Calculated properties

ZnSmCsTe3 (0 1 0) surface (Cmcm), terminated by Cs over 2 Te, from the bulk band edges by r²SCAN+rVV10 (remark: 4f levels left out) => electron affinity (EA) 1.47 eV
Zn2P2Se6 (R-3), (10-14) surface, ending in Se (out of ZnSe2) over ZnSe (out of ZnSe2) and P, from the bulk band edges by HSE06 => electron affinity (EA) 3.94 eV
half-Heusler TiIrSb (F-43m), (100) surface, ending in Ir over TiSb, from the bulk band edges by HSE06 => electron affinity (EA) 3.37 eV
Ba2AlS4 (P-1), (100) surface, ending in S over AlS, from the bulk band edges by r²SCAN+rVV10 => electron affinity (EA) 3.09 eV
lanthanum yttrium sulfide (LaYS3) (P21/m), (1 0 0) surface, terminated by S over Y (out of YS), S (out of YS) and LaS, from the bulk band edges by r²SCAN => electron affinity (EA) 4.37 eV
BaCuPO4F (1 0 0) surface (P212121), terminated by O over O, from the bulk band edges by HSE06 => electron affinity (EA) 3.83 eV
Ag2Cr2O7 (P-1), (010) surface, ending in half a plane of O over O, from the bulk band edges by r²SCAN => electron affinity (EA) 5.59 eV
SnCdCu2Te3S (1 1 -1) surface (Cm), terminated by half a plane of Cd over S, from the bulk band edges by HSE06 => electron affinity (EA) 4.87 eV
zinc germanium nitride (ZnGeN2) (P21/c), (0 1 0) surface, terminated by ZnGeN2 over ZnGeN2, from the bulk band edges by r²SCAN => electron affinity (EA) 4.04 eV
nowackiite (Zn3Cu6As4S12), (01-12) surface, terminated by CuS over CuS and Zn, from the bulk band edges by r²SCAN => electron affinity (EA) 4.33 eV
RuMg2LiH7 (10-11) surface (P63/mmc), terminated by H (out of MgH2) over MgH (out of MgH2), Li (out of LiMgH3) and 2 H, from the bulk band edges by HSE06 => electron affinity (EA) 1.47 eV
Sr4As2Te (Fd-3m), (100) surface, ending in half a plane of Te over 2 Sr, from the bulk band edges by r²SCAN+rVV10 => electron affinity (EA) 2.45 eV
Sr-hardystonite (strontium zinc silicate), (1 0 1) surface, terminated by O (out of SiO3) over Sr, SiO2 (out of SiO3) and ZnO, from the bulk band edges by r²SCAN => electron affinity (EA) 1.33 eV
monoclinic silicon arsenide (2 0 -1) surface (C2/m), terminated by As over 2 As, from the bulk band edges by r²SCAN+rVV10 => electron affinity (EA) 3.89 eV
Na2UO4 (Pbam), (110) surface, ending in Na over O, from the bulk band edges by HSE06 => electron affinity (EA) 2.01 eV
Bi2GdO4Cl (1 0 2) surface (P4/mmm), terminated by O over O and Bi, from the bulk band edges by r²SCAN => electron affinity (EA) 4.21 eV
strontium nitride fluoride (Sr2NF) (Fd-3m), (1 0 0) surface, terminated by Sr over NF, from the bulk band edges by r²SCAN => electron affinity (EA) 0.88 eV
Ga7Te10 (01-12) surface (R32), terminated by 2 Ga over Te, from the bulk band edges by HSE06 => electron affinity (EA) 3.51 eV
KNOF2 (2 1 0) surface (Pnma), terminated by F over N, from the bulk band edges by HSE06 => electron affinity (EA) 3.16 eV
monoclinic copper niobate (0 1 1) surface, terminated by O over O, Nb, O, NbO, 2 O, O and Nb, from the bulk band edges by r²SCAN => electron affinity (EA) 6.92 eV
cadmium sulphide (CdS) (P63mc), (10-10) surface, terminated by half a plane of Cd2S2 over CdS, from the bulk band edges by HSE06 => electron affinity (EA) 4.65 eV; vs expt.: CdS (wurtzite, P63mc): electron affinity 4.73 eV
Ni3Se4O10Cl2 (1 1 -1) surface (C2/m), terminated by Cl over Ni, from the bulk band edges by HSE06 => electron affinity (EA) 2.92 eV
CaSr2O3 (10-11) surface (P-3m1), terminated by half a plane of Ca over O, from the bulk band edges by HSE06 => electron affinity (EA) -0.82 eV
IrBiBa2O6 (1 0 0) surface (P-1), terminated by half a plane of Bi over O, from the bulk band edges by r²SCAN => electron affinity (EA) 2.88 eV
ordered Ge0.5Si0.5S2 (0 0 1) surface (I-4), terminated by half a plane of Ge over 2 S, from the bulk band edges by r²SCAN => electron affinity (EA) 4.17 eV
Cu2CdSnTe4 (I-42m), (110) surface, ending in CdSnTe2 over Cu2Te2, from the bulk band edges by r²SCAN+rVV10 => electron affinity (EA) 4.90 eV
AlSb (F-43m), (100) surface, ending in half a plane of Al over Sb, from the bulk band edges by HSE06 => electron affinity (EA) 3.48 eV; vs expt.: AlSb (zincblende, F-43m): electron affinity 3.65 eV
lithium metaarsenate (LiAsO3) (C2/c), (1 0 0) surface, terminated by half a plane of Li over O, from the bulk band edges by HSE06 => electron affinity (EA) 2.12 eV
Mg2CaAs2 (10-11) surface (P-3m1), terminated by Mg over As, from the bulk band edges by HSE06 => electron affinity (EA) 2.14 eV
ZrPbO4 (0 0 1) surface (I41/a), terminated by 2 O over PbZr, from the bulk band edges by r²SCAN => electron affinity (EA) 5.35 eV
C18H6Ca3O12 (10-14) surface (R-3), terminated by O (out of CaO) over HCO (out of H2C4O), half a plane of C4O2, HC3 (out of H2C4O), Ca (out of CaO) and 2 C, from the bulk band edges by HSE06 => electron affinity (EA) 3.39 eV
CaRu2O6 (P-31m), (10-11) surface, ending in O over O and Ru, from the bulk band edges by r²SCAN => electron affinity (EA) 5.14 eV